With r2SCAN+rVV10, we obtain for a ferroelectric o-phase (Pca21) Hf<sub>0.5</sub>Zr<sub>0.5</sub>O<sub>2</sub> (001) layer between two grounded W (110) contacts (8 cation layers thick, ordered cation sublattice, bcc W matched to the film's in-plane cell, single-domain model with abrupt interfaces, polarization taken relative to cubic fluorite, Ta-substituted first electrode plane at the top interface, polarization pointing away from that interface) (remark: the same calculation in HSE06 missed its lab check) an n-type Schottky barrier with polarisation pointing away from the interface of 1.37 eV, an electron SBH at the interface on the head side of the polarization vector of 2.04 eV, a hole injection barrier at the electrode from which the polarization points away of 3.25 eV and a hole injection barrier at the electrode to which the polarization points of 2.59 eV.
Calculations on Ru(PhEt)(chd) adsorbed on Ru(10-15) precovered with 5.9 CO per nm² (1.69 nm² cell, PhEt: ethylbenzene, chd: 1,3-cyclohexadiene) with rev-vdW-DF2 (remark: this method missed its lab check on clean surfaces; a bond is so stretched that an adsorbate may be little more than its pieces; an adsorbate's ring lies on the surface, and has nearly left its metal) yield an E<sub>ad</sub> (negative = bound) of -4.54 eV.
Calculations on the aqueous conversion of [Ce(C4H5O6)(H2O)6]²⁺ (dodecahedral, doublet, ligand bound by 1 alcohol OH and 1 carboxyl O, protonated at alcohol O, carboxyl O and coordinated alcohol O) to [Ce(C4H5O6)(H2O)8]²⁺ (capped square antiprismatic, doublet, ligand bound by 1 carboxyl O, protonated at alcohol O ×2 and carboxyl O) (balanced by liquid water; ligand, in any protonation state: L-tartrate) with ωB97M-V/SMD//B3LYP-D4 with 12 explicit outer waters and a learned potential's vibrations (remark: not checked against measurements; unsure by about 10 kJ/mol) yield a change in standard Gibbs free energy at 25 °C of 17.0 kJ/mol.
With HSE06 ΔSCF on r2SCAN+rVV10 geometries, we obtain for an S atom (bonded to H and C, and to Hf of the surface) of intact adsorbed BuSH on surface-fluorinated (-111)-oriented monoclinic HfO<sub>2</sub> (fluorine areal density 18.3 nm⁻²) (areal coverage of 0.76 per square nanometer) (remark: not checked against measurements; the surface is metastable, as it has a lower form; a bond of the surface opens) a core-level S 2p3/2 binding-energy shift (relative to S bonded to H and C in gaseous BuSH) of 0.73 eV.